Computed values

compound & case & theory & remark & lower limit of log10 of the uptake rate on Cu(111) over that on HfO2 (150 °C) & lower limit of log10 of the uptake rate on Cu(111) over that on HfO2 (250 °C) & lower limit of log10 of the uptake rate on Cu(111) over that on HfO2 (350 °C) & upper limit of log10 of the uptake rate on Cu(111) over that on HfO2 (150 °C) & upper limit of log10 of the uptake rate on Cu(111) over that on HfO2 (250 °C) & upper limit of log10 of the uptake rate on Cu(111) over that on HfO2 (350 °C) \\
\hline
bare Cu(111) versus amorphous HfO2 with 6.7 OH per nm² & initial uptake of dichlorobis(cyclopentadienyl)hafnium with no inhibitor, precursor at 10 Pa & transition-state theory on rev-vdW-DF2//r2SCAN+rVV10 (no better than guessing on published processes) & this method missed its lab check on sticking probabilities; first steps on ideal surfaces, not a film's selectivity; one patch of a glass that a learned potential made; the limits are for a further step that takes 1 s or no time; this approach missed its lab check on selectivity; uptake on Cu(111) may be too high & -9.4 & -9.4 & -8.1 & -2.5 & -2.3 & -2.1 \\